Simulation summary

Compound  Space group  Theory  Remark  E_f [eV atom⁻¹]
Mg3PtSi3Ge2  #189  PET-OMAD-S (machine-learned potential)  -  -0.25
HfTiAu  P4/nmm  r2SCAN  -  -0.42
ZnRu2B2  #127  r2SCAN  -  -0.19
YZr2  #166  rSCAN  -  0.11
Cd2MgS2Te  Imm2  r2SCAN  -  -0.94
Mg2HgZn2Se5  I-4m2  PBEsol  -  -0.78
SnGe3Pb8  P3m1  PBEsol  -  0.30
Ba2N2H  #15  SevenNet-0 (machine-learned potential)  -  -0.59
ordered Ta2.5Nb1.5Al0.5Ga0.5Ge  #1  HSE06  -  -0.39
ordered In0.75Al0.25As0.75Sb0.25  #160  PBEsol  -  -0.17
PbCdSe2  #26  r2SCAN  -  -0.62
BaTi2N3  #71  PBEsol  -  -1.50
ordered HgCuAs0.75P0.25  #107  LDA  doubtful: it includes the strain energy of another functional's geometry  0.13
Al3PAs2  #119  LDA  -  -0.51
PbSnS2  #166  vdW-DF-C09  -  -0.72
In2Ga2P3As  R3m  HSE06  doubtful: it includes the strain energy of another functional's geometry  -0.39
ordered KSbS0.5TeSe0.5  #1  r2SCAN  -  -0.71
CdTl4Sb4Se  #160  optB88-vdW  -  0.06
ordered ZnSe0.8Te0.2  #44  PET-OMAD-S+D3(BJ) (machine-learned potential)  -  -0.53
Au2ZnGeTe4  #82  HSE06  doubtful: it includes the strain energy of another functional's geometry  -0.21
NbPtCu4  F-43m  r2SCAN-L  -  -0.16
ordered SnS0.2Se0.4Te0.4  #166  PBEsol  -  -0.38
MgK2ZnH5F  #107  LDA  -  -0.85
MgZn3Te4  P-4m2  r2SCAN+D3(BJ)  doubtful: it includes the strain energy of another functional's geometry  -0.64
VHfCN  #109  mBEEF  -  -1.04
InAl4N3As2  #160  MACE-MPA-0 (machine-learned potential)  -  -0.58
BaAg2SiSe4  #121  HSE06  -  -0.93
HfZr3Ta4N4  I4mm  r2SCAN+SOC  -  -1.26
LuRhPt  #74  HSE06  doubtful: it includes the strain energy of another functional's geometry  -1.04
La2InTe  #63  HSE06  -  -1.25
MnFe2Ga  #225  vdW-DF-cx  not the ground state  -0.14
Sr2SnGaSi  #6  r2SCAN+SOC  -  -0.55